{"formula": "pseudomorphic Al0.25Ga0.75N layer on a GaN(0001) substrate", "case": "N vacancy (charge 0; spin moment 1 μB; 3.6 Å into the GaN from the interface at the N face (000-1) of GaN; nearest its centre are Ga at 1.9 Å, Ga at 1.9 Å and Ga at 1.9 Å) in a stack", "xc": "PBEsol on HSE06 geometries", "remark": "atoms' shifts narrowly missed their lab check; one small model of the interface; the alloy is an ordered stand-in", "mean defect-induced chemical shift of the gallium 2p binding energy (initial state, 4 atoms at 1.9 Å from the defect centre) [eV]": 0.34, "mean defect-induced chemical shift of the nitrogen 1s binding energy (initial state, 5 atoms at 3.1 Å from the defect centre) [eV]": 0.14, "mean defect-induced chemical shift of the nitrogen 1s binding energy (initial state, 6 atoms at 3.2 Å from the defect centre) [eV]": 0.01, "defect-induced initial-state Ga 2p core-level shift for one atom 3.2 Å from the defect center [eV]": -0.02, "defect-induced initial-state N 1s core-level shift for one atom 3.3 Å from the defect center [eV]": -0.06}
{"formula": "HfO2/GaN(0001)", "case": "N dangling bond (backed by three Ga) (charge 0; spin moment 1 μB; 1.2 Å into the GaN from the interface at the N face (000-1) of GaN; nearest its centre are N at 0.0 Å, Ga at 1.9 Å and Ga at 2.0 Å) in a stack", "xc": "PBEsol on HSE06 geometries", "remark": "atoms' shifts narrowly missed their lab check; one small model of the interface", "defect-induced initial-state Ga 2p core-level shift for one atom 3.0 Å from the defect center [eV]": 0.01, "defect-induced initial-state Hf 4f core-level shift for one atom 3.1 Å from the defect center [eV]": -0.06, "defect-induced initial-state N 1s core-level shift for one atom 3.1 Å from the defect center [eV]": -0.02, "mean defect-induced chemical shift of the nitrogen 1s binding energy (initial state, 5 atoms at 3.2 Å from the defect centre) [eV]": -0.03, "mean defect-induced chemical shift of the oxygen 1s binding energy (initial state, 2 atoms at 3.2 Å from the defect centre) [eV]": -0.07}
{"formula": "a-Al2O3/a-In3GaZn2O8 stack", "case": "In vacancy with added H (charge +1; spin moment 1 μB; 1.6 Å into the amorphous In3GaZn2O8 from the interface; nearest its centre are Zn at 1.1 Å, O at 1.6 Å and O at 2.0 Å) in a stack", "xc": "PBEsol on HSE06 geometries", "remark": "atoms' shifts narrowly missed their lab check; one small model of the interface; the passivant doesn't stay bonded at the defect", "defect-induced initial-state Ga 2p core-level shift for one atom 3.2 Å from the defect center [eV]": 0.45, "defect-induced initial-state In 3d core-level shift for one atom 3.2 Å from the defect center [eV]": 0.27, "defect-induced initial-state O 1s core-level shift for one atom 3.5 Å from the defect center [eV]": 2.60, "defect-induced initial-state O 1s core-level shift for one atom 3.6 Å from the defect center [eV]": 3.27, "defect-induced initial-state In 3d core-level shift for one atom 3.7 Å from the defect center [eV]": -0.02, "defect-induced initial-state Al 2p core-level shift for one atom 3.9 Å from the defect center [eV]": 0.39}